First-principles data

1. NbFeNi₂ (space group No. 123): OFR2 (remark: doubtful: it includes the strain energy of another functional's geometry) ΔH_f -0.17 eV atom⁻¹
2. CuAgIn₂Te₄ (space group No. 6), 1/1 superlattice: DFT-HSE06 computed energy band gap 0.16 eV